{"formula": "MnV2O4", "sg": "I41/a", "xc": "r2SCAN+U", "magnetization M [μ_B/atom]": 0.1, "lab value": "MnV2O4 (spinel, Fd-3m): saturation moment per atom = 0.3 μB (4.2 K)"}
{"formula": "Na3AlP2", "sg": "Ibam", "xc": "r2SCANh", "magnetization M [μ_B/atom]": 0.0}
{"formula": "ScCu3P2", "sg": "P-3m1", "xc": "r2SCAN", "magnetization M [μ_B/atom]": 0.0}
{"formula": "GdAuAl3", "sg": "I4mm", "xc": "r2SCAN", "magnetization M [μ_B/atom]": 0.0}